DFT results

Q: What does r²SCAN give for BaMgP2O7 in P21/c?
A: The EFG tensor eigenvalue V_zz for Ba is 11.3 ×10²¹ V/m², the quadrupole asymmetry parameter for barium is 0.65, the Ba NQCC (absolute value) is 64.3 MHz, the highest nuclear quadrupole resonance frequency of barium is 34.3 MHz, the EFG tensor eigenvalue V_zz for Mg is 1.09 ×10²¹ V/m² and the quadrupole asymmetry parameter for magnesium is 0.93.

Task: estimate the r2SCAN+U result for K2Fe(SO4)2·2H2O in P-1, #2.
Answer: EFG tensor eigenvalue V_zz for S -1.53 ×10²¹ V/m², quadrupole asymmetry parameter for sulfur 0.87, S NQCC (absolute value) 2.56 MHz and highest nuclear quadrupole resonance frequency of sulfur 1.43 MHz

Q: What does r2SCAN+rVV10 give for FrLaMnTe3 in Cmcm?
A: The EFG tensor eigenvalue V_zz for Fr is 6.72 ×10²¹ V/m², the quadrupole asymmetry parameter for francium is 0.52, the EFG tensor eigenvalue V_zz for La is 4.09 ×10²¹ V/m², the quadrupole asymmetry parameter for lanthanum is 0.10, the La NQCC (absolute value) is 20.4 MHz and the highest nuclear quadrupole resonance frequency of lanthanum is 4.36 MHz.

Q: What does r²SCAN give for InPt2U2 in P4/mbm, #127?
A: The EFG tensor eigenvalue V_zz for In is 3.10 ×10²¹ V/m², the quadrupole asymmetry parameter for indium is 0.68, the In NQCC (absolute value) is 57.9 MHz and the highest nuclear quadrupole resonance frequency of indium is 9.28 MHz.

Task: estimate the r²SCAN result for Ca2RhIr4B4 in Fmmm.
Answer: EFG tensor eigenvalue V_zz for Ca -2.91 ×10²¹ V/m², quadrupole asymmetry parameter for calcium 0.83, Ca NQCC (absolute value) 2.87 MHz, highest nuclear quadrupole resonance frequency of calcium 0.570 MHz, EFG tensor eigenvalue V_zz for Rh 7.42 ×10²¹ V/m² and quadrupole asymmetry parameter for rhodium 0.69

Q: What does r²SCAN give for Sc2Ca in P4/nmm, #129?
A: The EFG tensor eigenvalue V_zz for Ca is -1.40 ×10²¹ V/m², the quadrupole asymmetry parameter for calcium is 0.00, the Ca NQCC (absolute value) is 1.38 MHz and the highest nuclear quadrupole resonance frequency of calcium is 0.296 MHz.

Task: estimate the r²SCAN result for InBeTlF4 in P21/m, #11.
Answer: EFG tensor eigenvalue V_zz for Tl -3.64 ×10²¹ V/m², quadrupole asymmetry parameter for thallium 0.55, EFG tensor eigenvalue V_zz for Be -0.043 ×10²¹ V/m², quadrupole asymmetry parameter for beryllium 0.63, Be NQCC (absolute value) 0.055 MHz and highest nuclear quadrupole resonance frequency of beryllium 0.029 MHz

Q: What does r²SCAN give for GaCo5Ti2B2 in P4/mbm, #127?
A: The EFG tensor eigenvalue V_zz for Ti is 2.33 ×10²¹ V/m², the quadrupole asymmetry parameter for titanium is 0.30, the Ti NQCC (absolute value) is 13.9 MHz, the highest nuclear quadrupole resonance frequency of titanium is 2.95 MHz, the EFG tensor eigenvalue V_zz for Ga is 3.07 ×10²¹ V/m² and the quadrupole asymmetry parameter for gallium is 0.00.